Pd₃Rb₂S₄ (Fddd) | r²SCAN | dE_g/dP: -6.2 meV/GPa | calculated dE_g/d ln V: 0.14 eV | calculated derivative of the smallest direct gap with respect to ln V: 0.36 eV | bulk modulus B: 22.8 GPa
PdPt₄Rh (Fddd) | r²SCAN | density of states at the Fermi level: 1.43 per eV per atom
Cl₆CsPbPu (P1) | r2SCAN+rVV10 | volume magnetization μ0M: 0.21 T
CoLa₆NiSn₂ (I4/mmm), tin-119 Mössbauer spectra | r²SCAN | Sn Mössbauer isomer shift with respect to CaSnO₃ or SnO₂: 1.82 mm/s | Sn quadrupole splitting: -0.10 mm/s | Sn-site Vzz: 1.23 ×10²¹ V/m² | EFG asymmetry parameter η at the Sn site: 0.00
MnAl6 (Cmcm) | r²SCAN | calculated band gap Eg: 0.00 eV; vs measured: band gap = 0 eV (metallic, no gap)
Cl₅Cu₂Mn (Cm) | r2SCAN+U+rVV10 | average Bader volume of Cu: 13.2 Å^3 | average Bader volume of Mn: 11.8 Å^3 | average Bader volume of Cl: 28.3 Å^3
Pb₃Yb (Pm3̄m) | r²SCAN | interband ε2 at 3 eV: 6.3 | interband ε2 at 5 eV: 6.2
Ca₈CuIn₂ (C2/m) | r²SCAN | density of states at the Fermi level: 0.70 per eV per atom
Ag₃Ba₂Sb₄Sc (P4̄m2) | r2SCAN+rVV10 | enthalpy of formation: -0.70 eV per atom
CuN₄Ti₆ (Cmcm) | r²SCAN | unscreened plasma energy of the conduction electrons: 2.70 eV | minimum unscreened ħω_p over polarizations: 2.39 eV | lowest volume plasmon energy Ep: 13.96 eV | −Re(ε)/Im(ε) at a wavelength of 633 nm: 0.19 | total solar absorptance of an opaque surface: 42 % | visible light transmittance of a 10 nm film: 28 %
FO₆STc (P2₁/c) | r2SCAN+rVV10 | magnitude of CQ(S): 12.1 MHz | highest nuclear quadrupole resonance frequency of sulfur: 6.06 MHz | F-site Vzz: 25.1 ×10²¹ V/m² | EFG asymmetry parameter η at the F site: 0.03
ScZrAsP (P4/mmm) | r²SCAN | magnitude of CQ(As): 0.771 MHz | highest nuclear quadrupole resonance frequency of arsenic: 0.386 MHz | P-site Vzz: 0.31 ×10²¹ V/m² | EFG asymmetry parameter η at the P site: 0.00
GaMn₂Se₄ (Fd3̄m) | r²SCAN | unscreened plasma energy of the conduction electrons: 2.01 eV | lowest volume plasmon energy Ep: 17.66 eV | total solar absorptance of an opaque surface: 69 % | visible light transmittance of a 10 nm film: 65 % | ⟨ε2^inter⟩ (800–2500 nm): 10
IrPt₅Ti₆ (C2/m) | r²SCAN | density of states at the Fermi level: 0.58 per eV per atom
Co2TaAl (P4/mmm) | r²SCAN | absorption cross section per particle volume (C_abs/V) for a small sphere immersed in water, 400 to 700 nm: 9.1 μm²/μm³ | absorption cross section per particle volume (C_abs/V) for a small sphere immersed in water, 700 to 1350 nm: 6.1 μm²/μm³
Ni₃P₄RuY₂ (P4̄m2) | r²SCAN | average Bader volume of Y: 13.9 Å^3 | average Bader volume of Ni: 11.9 Å^3 | average Bader volume of Ru: 16.7 Å^3 | average Bader volume of P: 16.3 Å^3